Calculated properties

The (001) surface of SrCu₂O₄ (I4₁/a, no. 88) was studied in DFT-r2SCAN (remark: may be polar), where its surface energy equals 1.74 J/m2.
The (111) surface of ordered NiIn₀.₂Al₀.₈ (P4/mmm, no. 123) (no spin) was studied in DFT-r2SCAN, where its surface energy equals 1.63 J/m2.
The (010) surface of Y₇V₈MoO₃₂ (C2, no. 5) was studied in DFT-r2SCAN, where its surface energy equals 0.67 J/m2.
Within r2SCAN+rVV10, the (112) surface of HfCuSiAs (P4/nmm, no. 129) is found to have a surface energy of 1.65 J/m2.
The (110) surface of ScWB4 (Pbam) was studied in DFT-r2SCAN, where its surface energy equals 2.80 J/m2.
The (221) surface of Ti₆AlSb (Pm-3, no. 200) was studied in DFT-r2SCAN, where its surface energy equals 1.80 J/m2.
The (100) surface of GaBi₂Te (P4/mmm, no. 123) was studied in r2SCAN+rVV10, where its surface energy equals 0.29 J/m2.
The (114) surface of Li2CaSiO4 (I-42m) was studied in DFT-r2SCAN, where its surface energy equals 1.30 J/m2.
Within DFT-r2SCAN, the (001) surface of orthorhombic lanthanum iron oxide is found to have a surface energy of 1.20 J/m2.
The (130) surface of LaSnH (Cmcm, no. 63) was studied in DFT-r2SCAN, where its surface energy equals 0.79 J/m2.
Within DFT-r2SCAN, the (01-12) surface of Sc2C (P-3m1) is found to have a surface energy of 1.26 J/m2.
The (110) surface of Ni₃RhSi₄ (P2₁/m, no. 11) (no spin) was studied in RPBE, where its surface energy equals 1.54 J/m2.
The (121) surface of TiRuSi (Ima2, no. 46) was studied in DFT-r2SCAN, where its surface energy equals 2.52 J/m2.
The (11-1) surface of Mn₈Ni₉Al₁₈Bi (C2/m, no. 12) was studied in DFT-r2SCAN, where its surface energy equals 1.26 J/m2.
The (112) surface of MgIn₂GeN₄ (I-42m, no. 121) was studied in DFT-r2SCAN (remark: may be polar), where its surface energy equals 2.14 J/m2.
The (310) surface of LiRu3Al4 (Im-3m) was studied in DFT-r2SCAN, where its surface energy equals 2.31 J/m2.